Calculated properties

| formula | space group | functional | hole conductivity effective mass (directional harmonic mean) [m_0] |
|---|---|---|---|
| PbSi4C5 | I-4 | DFT (LDA) | 0.499 |
| Bi3ScSe3Te3 | R3m | vdW-DF-cx | 2.807 |